According to r²SCAN+U, triclinic TiGaO3 [P1, triclinic] has a net magnetic moment μ of 0.00 μ_B/atom.

According to r²SCAN+rVV10, tetragonal RuMg2Ca2O2 [I4/mmm, tetragonal] has a bulk modulus K of 103 GPa.

According to DFT (r2SCAN), monoclinic Pt2CuO3 [P2/m, monoclinic] (remark: the magnetic order is undecided) has a largest local moment of 0.43 μB, a magnetization of 0.10 T, a modulus of the electron spin polarization P(E_F) of 56 % and an energy change from FM to the most stable non-FM ordering of 0.0 meV per magnetic atom.

At the DFT (r2SCAN) level, orthorhombic CuLaSrS3 (111) [Pnma, orthorhombic] shows a surface formation energy of 0.74 J m-2.

At the DFT (r2SCAN) level, tetragonal CuLa2LiO2Se2 [P4/nmm, tetragonal] shows a net magnetic moment μ of 0.00 μ_B/atom.

At the DFT (r2SCAN) level, monoclinic Al4LaC3N [Cm, monoclinic] shows a cell volume per atom of 12.5 Å^3/atom.

At the DFT (r2SCAN) level, rhombohedral IrO2H [R-3m, rhombohedral] shows a calculated energy band gap of 1.84 eV.

According to DFT (r2SCAN), rhombohedral NiCs4As2 [R-3m, rhombohedral] has a bulk modulus K of 14 GPa.

According to r²SCAN+rVV10, triclinic KH2S3 [P1, triclinic] has an E_f of -0.49 eV per atom.

At the r²SCAN+U+rVV10 level, trigonal ThTe2 [P-3m1, trigonal] shows an E_f of -1.35 eV per atom.

According to DFT (r2SCAN), tetragonal PbPd6Mn3 [P4/mmm, tetragonal] has a bulk modulus K of 141 GPa.

According to hybrid DFT (HSE06), rhombohedral CaBa3NaB3N6 [R-3m, rhombohedral] has an E_f of -1.02 eV per atom.

At the r²SCAN+rVV10 level, cubic La3KGeTe3 [I4_132, cubic] shows an E_f of -1.59 eV per atom.

According to r²SCAN+U, orthorhombic Ti13NiGe2O32 [Immm, orthorhombic] has a cell volume per atom of 10.2 Å^3/atom.

According to DFT (r2SCAN), orthorhombic Ca3NaSiS3 (010) [Pban, orthorhombic] has a surface formation energy of 0.45 J m-2.

According to DFT (r2SCAN), trigonal Sn2Hf4N3 [P-3m1, trigonal] has an E_f of -1.27 eV per atom.